Calculated properties

LAK on r2SCAN geometries predicts that an O atom (bonded to 2 In and 1 Ga; 2.08 Å from the defect) at interstitial H (charge -1; as a hydroxyl; nearest metals In at 2.8 Å, In at 2.8 Å, In at 3.0 Å, In at 3.0 Å and In at 3.2 Å) in amorphous InGaO_x (In/Ga = 2/1) (remark: such values missed their lab check; a learned potential made the glass; metals trap two of the electrons, and in HSE06 such forms are almost never as stable as charge +1; includes a lasting rearrangement of the glass) has a C_Q(¹⁷O) of 2.67 MHz.
r2SCAN+rVV10 predicts that the etch step (*O)2SiF2 + CF3(g) → (*O)SiF2(CF3) + *O• (CF3• breaking the Si-O back bond, from the Si side; once the site has reacted with 1 HF) on F-terminated α-cristobalite SiO2(101) (4.9 F nm⁻²) (cell area 1.63 nm²) (remark: this method missed its lab check on barriers; a lower path may exist; semilocal DFT tends to lower or remove radicals' barriers) has an E_a (from the adsorbed state) of 2.64 eV, a relative TS energy (separated reactants = 0) of 2.44 eV, a reverse activation energy of 0.25 eV and an overall energy barrier (largest rise from any state to a later one) of 2.64 eV.
DD-PBE0 on HSE06 geometries gives a Be dopant on an Al site in alpha-Al2O3 (Q = +1, S = 1, ~C1) a total spin population on the Al atoms of -0.04 electrons, a total spin population on the Be atoms of 0.00 electrons and a total spin population on the O atoms of 2.04 electrons.
r²SCAN predicts that hexagonal CdSe (P6_3mc, #186) (wurtzite, (10-10)[-12-10] shear, all other stress components relaxed) has an elastic strain energy per atom at a shear strain of 21% of 47.6 meV/atom, an elastic strain energy per atom at a shear strain of 24.5% of 61.2 meV/atom, an elastic strain energy per atom at a shear strain of 28% of 75.3 meV/atom, an elastic strain energy per atom at a shear strain of 31.5% of 89.3 meV/atom and an elastic strain energy per atom at a shear strain of 35% of 102.5 meV/atom.
r2SCAN on HSE06 geometries gives a Zn–Fe defect pair (Zn_Ga–Fe_Ga) in monoclinic Ga2O3 (charge +2, spin 3, on the Ga site with 4 O at a mean 1.84 Å and the Ga site with 6 O at a mean 2.00 Å, about C1 symmetry, nucleus: O with 3 Ga at 1.86 to 2.02 Å, 6.53 Å from the atom with the most spin) (remark: the ground state is unsure; in a test radical the isotropic part was over 25% off the all-electron value) an isotropic hyperfine interaction with the oxygen-17 nucleus of -9.50 MHz and an anisotropic ¹⁷O hyperfine coupling constant b (A∥ = a + 2b) of -6.82 MHz.
r2SCAN with semicore states gives a Zn atom (bonded to 5 O at 1.97 to 2.33 Å) in amorphous InZnO_x (In/Zn = 1/5) (no defects, quench #3) (remark: such values missed their lab check; a learned potential made the glass) a ⁶⁷Zn quadrupolar coupling constant C_Q of 34.5 MHz.
RPBE ΔSCF on r2SCAN+rVV10 geometries predicts that a Ti atom (bonded to 4 O) of intact adsorbed Ti(OiPr)4 on bare Cu(111) (coverage 0.67 per nm²) (remark: not checked against measurements; less sure for a transition metal in a compound) has a core-level Ti 2p3/2 binding-energy shift (relative to Ti bonded to 4 O in gaseous Ti(OiPr)4, after adding the adsorbate-free surface's work function) of -1.14 eV.
LDA gives antipolar orthorhombic (Pbca) ZrO2 with Sc on 12.5% of the cation sites and compensating vacancies on 3.12% of the O sites (clamped to the polar phase's (001) plane at +2% biaxial strain, in its own lowest orientation, one quasi-random Zr28Sc4O62 cell) (remark: not checked against measurements) a shortest lattice parameter of the pseudocubic cell of 4.932 Å, an intermediate pseudo-cubic cell parameter of 5.125 Å and a long-axis lattice parameter of the pseudocubic cell of 5.251 Å.
LDA predicts that tetragonal HfO2:Ba,W (P42/nmc, 3.12% Ba and 3.12% W relative to all cations) (cell and ions relaxed to zero stress, single Hf30BaWO64 SQS cell) (remark: not checked against measurements; the tetragonal cell is distorted, and is tetragonal only on average) has a shortest lattice parameter of the pseudocubic cell of 5.050 Å, an intermediate pseudo-cubic cell parameter of 5.058 Å and a long-axis lattice parameter of the pseudocubic cell of 5.107 Å.
rev-vdW-DF2 gives the reaction Mo(C6H6)(CO)3* + O* → Mo(C6H6)(CO)2* + CO2* on Mo(110) precovered with 9.1 O per nm² (1.75 nm² cell) (remark: this method missed its lab check on clean surfaces' barriers; the barrier may be far too high, as the path may not begin at the reactant's lowest pose) an energy barrier measured from the isolated adsorbed reactants of 4.49 eV.
r2SCAN+rVV10 predicts that a shorted FeCAP made of (001)-oriented Pca21 Hf0.5Zr0.5O2 and W(110) electrodes (8 cation planes thick, ordered alloy, bcc W strained to fit the film, abrupt single-domain model, polarization counted from cubic fluorite, with Nb in place of the metal of the electrode's first plane at its top interface, polarized away from the top interface, at the interface that the polarization points toward) (remark: not checked against measurements) has a Hf(film)–W(electrode) contacts per unit interface area of 15.1 per nm², a shortest contact distance between film Hf and electrode W atoms of 2.83 Å and a mean contact distance d(Hf_film–W_electrode) of 3.29 Å.
a mean-field microkinetic model on rev-vdW-DF2 (worse than guessing on published processes) gives the (MeCp)Ir(CHD)/N2H4 thermal ALD process for Ir on Ir(100) (doses: 10 Pa for 2 s then 100 Pa for 10 s, with 5 s purges, chd: 1,3-cyclohexadiene) (remark: this model missed its lab check; the precursor already loosens a ligand as it lands; the model has no sink for the precursor's carbon, so any that stays limits growth; no sign that the precursor is stable; rests on which adsorbates are assumed to crowd each other; the precursor may go on decomposing, so the real window may end far lower; the film may be impure) a maximum ALD window temperature in a 50–400 °C scan of 400 °C.
rev-vdW-DF2 gives AlH3(N(CH3)3) adsorbed on Al-terminated RuAl(100) precovered with 1.9 dmbd per nm² (1.61 nm² cell, dmbd: 2,3-dimethylbutadiene) a net adsorbate charge (Bader partitioning of the electron density) of -0.58 e, a ΔΦ_ads of -0.48 eV and a largest harmonic frequency of the adsorbed species of 3062 cm⁻¹.
DD-r2SCAN gives Mg on Ga's site next to a vacancy of Ga in wurtzite GaN (P63mc) (net spin 2 μB at charge 0 and 3 μB at charge -1, in a metastable form at charge 0) (remark: may be a broken-symmetry spin state; the spin is unsure; the carrier's state changes on the way, so the curve is extrapolated; the carrier changes its orbital on the way; from an extrapolated curve; such barriers missed their lab check, and real ones can be far lower) a height of the crossing point above the initial-state minimum in the configuration coordinate diagram, electron capture at q = 0 of 2.05 eV.
r2SCAN+rVV10 predicts that the reaction O-H* + ZnEt2 → O-ZnEt* + C2H6 (first ligand exchange) on hydroxylated monoclinic ZrO2(001), with 7.5 bridging OH per nm² (1.07 nm² cell) has a new Zn-O bond length in the product of 2.00 Å.
r2SCAN+rVV10 gives the band of the antisymmetric Ti-Cl stretch of Cl bonded to Ru and Ti (one mode per cell) at the reacting site before the step TiCl2* → TiCl* + Cl* (earlier: TiCl4 dissociates at its bond to Cl, then the fragment gives Cl to the face) on adsorbate-free Ru(0001) (1.0 nm² surface cell) a mean internuclear distance r of the bonds taking part in the stretch of 2.329 Å and a bond-projected interatomic force constant in Cartesian coordinates of 7.3 eV/Å².
r2SCAN-D4 on a saddle from the learned potential OrbMol-v2 gives the gas-phase oxidative addition Cu(hfac) + SiH2Cl2 → CuH(SiHCl2)(hfac) (hfac: hexafluoroacetylacetonate) (remark: not checked against measurements; DFT didn't confirm this saddle) a relative electronic energy of the TS of elementary step 2 of 2, triplet path, referenced to infinitely separated reactants of 140.6 kJ mol⁻¹.
r2SCAN+rVV10 gives the reaction Si-Si + H2S → Si-SH + H-Si of one molecule with one Si-Si bond in amorphous hydrogenated silicon carbide (a-SiC:H) containing 42 at.% hydrogen (Si40C44H60 model) (at one 2.39 Å bond picked as typical, with the attacked Si bonded to 1 H, 2 C and 1 Si, and the leaving Si to 2 C and 2 Si at angles of 95°, 115° and 130° to the bond, before the molecule comes) (remark: the glass is a bond-switching model) an attacked-Si Bader charge of 2.00 e and a Bader charge of the leaving silicon of 1.65 e.
LAK on r2SCAN geometries gives an In atom (bonded to 6 O at 2.04 to 2.39 Å) in amorphous InZnO_x (In/Zn = 2/1) (no defects, quench #3) (remark: such values missed their lab check, which had only other elements; a learned potential made the glass) a ¹¹⁵In quadrupole coupling C_Q (eQV_zz/h) of -225 MHz.
PBEsol ΔSCF on r2SCAN+rVV10 geometries gives a surface O atom (bonded to 2 Ti, and to Si of the adsorbate; 0.1 Å above the adsorbate-free surface's top heavy atom) beside reacted SiMe3Cl (split into C3H9Si (on O) and Cl (on Ti)) on pristine (110) facet of rutile-type TiO2 (areal coverage of 0.87 per square nanometer) (remark: its lab check passed, but had no case like this; other products may be lower) an O 1s binding energy (referenced to the vacuum level of the adsorbate-free surface, calibrated to one measured line) of 536.45 eV and an O 1s CLS relative to the substrate component of 0.34 eV.
HSE06 (partly with r2SCAN force constants) + T-matrix and Boltzmann transport predicts that Pt on Zn's site in wurtzite ZnO (P63mc) (charge -1, 1 unpaired electron, Pt relaxed off the site, no free-carrier scattering, averaged over directions) (remark: the same calculation in r2SCAN missed its lab check on dopants that give free carriers; the defect's scattering is probably a little low; leaves out scattering by the defect's spin or reorientation) has a lattice thermal conductivity at 300 K for a defect concentration of 1 × 10¹⁷ cm⁻³ of 54.0 W/mK, a lattice component of the thermal conductivity at 300 K with 1 × 10¹⁸ defects per cm³ of 52.6 W/mK, a phononic thermal conductivity at 300 K with 1 × 10¹⁹ defects per cubic centimetre of 43.8 W/mK, a lattice thermal conductivity at 300 K for a defect concentration of 1 × 10²⁰ cm⁻³ of 23.4 W/mK and a κ_L at 300 K with 1 × 10²¹ defects/cm³ of 7.88 W/mK.
RPBE on rescaled r2SCAN geometries predicts that the pair of off-center substitutional C atoms on Ni sites in orthorhombic NiSi (Pnma, #62) (MnP-type structure, 96-site supercell) (remark: not checked against measurements; may include binding to the vacancy beside C; the two sharing one site, which wasn't tried, may be lower; the interaction reaches far, so further shells and periodic images may matter) has a binding energy E_b in the most energetically favorable arrangement identified (positive values indicate attraction) of 1.236 eV.
r2SCAN on HSE06 geometries gives a Cr dopant on a B site in c-BN (charge 0, spin 3/2, about C2v symmetry, nucleus: Cr with 4 N at 1.81 to 1.82 Å, part of the defect and with the most spin) (remark: transition-metal guests' couplings missed their lab check; the orbital term is left out, and may be large; in a test radical the isotropic part was over 25% off the all-electron value) a chromium-53 anisotropic hyperfine coupling T (A∥ = a_iso + 2T) of 4.68 MHz.
DD-PBE0 on HSE06 geometries gives a C–Al defect pair (C_O–Al_Hf) in ZrHfO4 (Pc, #7) (polar orthorhombic phase, Hf and Zr in alternate (001) planes, charge 0, spin 1/2, on the O site with 2 Hf and 1 Zr at a mean 2.11 Å, about C1 symmetry, nucleus: Hf with 7 O at 2.09 to 2.28 Å, 3.11 Å from the atom with the most spin) a Voronoi atomic spin population ρ of 0.007 electrons.
RPBE//r2SCAN+rVV10 predicts that the reaction Mg* + F* + CH4(g) → Mg(CH3)* + HF(g) at a top Mg atom (originally bonded to 3 O and 3 F) on fluorinated MgO(111), with 13.1 F per nm² (1.22 nm² supercell) (remark: not checked against measurements) has an energy of reaction for ligand uptake of 3.20 eV.
B3LYP-D4/C-PCM predicts that the third transition state in the aqueous cleavage of the Si-Si bond of SiF3-SiH3 (a cluster model of silicon) by OH⁻ with N(CH3)4⁺ (3 further explicit waters, etchant at 1 mol/L, its parts already together, associative path; at this point: 2 H transfers) has a Si-Si bond distance (bond to the leaving group) of 4.927 Å and a magnitude of the unstable-mode frequency of 1102 cm⁻¹.
r²SCAN gives Mg on Hf's site next to Sn on Hf's site in monoclinic HfO2 (P21/c) (charge -2) (remark: such values missed their lab check) an initial-state O 1s BE shift vs. pristine bulk (one atom at 3.1 Å from the defect center, lower-valued of 2 distinct environments there) of -0.89 eV, an initial-state ΔE_B(O 1s) w.r.t. perfect crystal (one atom at r = 3.1 Å from defect center, higher-valued of 2 site types at this r) of -0.62 eV, an initial-state O 1s BE shift vs. pristine bulk (one atom at 3.3 Å from the defect center, lower-valued of 2 distinct environments there) of -0.94 eV, an initial-state ΔE_B(O 1s) w.r.t. perfect crystal (one atom at r = 3.3 Å from defect center, higher-valued of 2 site types at this r) of -0.23 eV, an initial-state O 1s BE shift vs. pristine bulk (one atom at 3.5 Å from the defect center, lower-valued of 2 distinct environments there) of -0.98 eV and an initial-state ΔE_B(O 1s) w.r.t. perfect crystal (one atom at r = 3.5 Å from defect center, higher-valued of 2 site types at this r) of -0.22 eV.
harmonic transition-state theory on RPBE//rev-vdW-DF2 gives H2_ads + F_ads -> HF_ads + H_ads on HfN(100) (mixed Hf/N-terminated) (remark: freeing the products takes more than this barrier; only an estimate, as no saddle converged; a reactant or product has no intact minimum) a log10(k_f/s⁻¹) at 200 °C, per site at unit coverages of -4.3, a log10(k_f/s⁻¹) at 300 °C, per site at unit coverages of -1.6 and a log10(k_f/s⁻¹) at 400 °C, per site at unit coverages of 0.3.
rev-vdW-DF2 predicts that breakdown of CH3CH(CH)NCHCNC(CH3)CH3 already adsorbed on Co/Si-terminated CoSi2(110) into CH3C(CH3)NCCHN* and CH3CHCH* has a C-N bond length in the transition state (breaking bond) of 2.01 Å, a ν‡ (magnitude of the imaginary frequency, fixed slab) of 385 cm⁻¹, a total net Bader charge of the adsorbed species in the TS geometry of -2.23 e and a ZPE difference between transition state and initial state of -0.07 eV.
rev-vdW-DF2 predicts that SiH2Cl* on Si-terminated NbSi2(10-12) precovered by CH3* at 7.8 nm⁻² (supercell area of 1.53 nm²) (remark: this method missed its lab check on clean surfaces; the surface itself rearranges; the layer rearranges into a higher form than its reference, and a lower one may exist; may include a further rebuilding of the surface) has an E_f [SiH4(g)/HCl(g)/H2(g) reference] of -1.10 eV and a change in adsorption energy relative to the clean surface (positive = weaker binding) of 0.69 eV.
r2SCAN+rVV10 with PBEsol's Born charges and ε∞ gives perovskite SrTiO3:Pb (1 Pb_Sr per 8 f.u.) (stress-free, space group R3, pseudocubic axes a ≤ b ≤ c, single domain at 0 K and fixed strain) (remark: this method missed its lab check; seems to include a switch that may be irreversible; the cell is polar, so this may be a frozen ferroelectric's response; omits the quantum motion that keeps real SrTiO3 non-polar) a large-signal permittivity along c over ±1 MV/cm of 284, a field-induced polarisation along c at 1 MV/cm, stiffer sense of 11.35 μC/cm², a stored energy density at 1 MV/cm along c (stiffer field polarity) of 4.80 J/cm³, a field-induced polarization at 1 MV/cm along c (softer field polarity) of 38.80 μC/cm² and a c-axis energy storage density (ESD) at 1 MV/cm for the softer polarity of 5.62 J/cm³.
GGA-PBEsol predicts that the band of the C-C stretch of CH bonded to two C and Ru (mixed with the bend of CH bonded to two C and Ru; the 3rd highest in wavenumber of 3 such; 2 modes per cell) at the reacting site after the step Si-H* + Ru(EtCp)(dmpd) → Si-Ru(EtCp)* + Hdmpd (dmpd = 2,4-dimethylpentadienyl) on Si(100)-(2×1)-H phase with all dimers doubly occupied as H–Si–Si–H (1.2 nm² surface cell) (remark: not checked against measurements; the product may have lower forms) has an I_IR per cell (E ⊥ surface) of 0.1 km/mol.